DFT results

Calculations on Sn2Zr (Cmcm, No. 63) with MACE-MPA-0 (machine-learned potential) (remark: without LO-TO splitting) yield a highest optical phonon frequency at Γ of 194 cm-1.
With PET-OMat-S (machine-learned potential), we obtain for In3NiCu (P3m1, No. 156) an elastic stiffness coefficient c44 of 34.27 GPa, a Poisson's ratio (Voigt–Reuss–Hill average) of 0.316, a longitudinal sound speed in the polycrystalline material of 3.787 km/s, an aggregate shear-wave velocity VS of 1.965 km/s and a Debye temperature derived from elastic moduli of 245.7 K.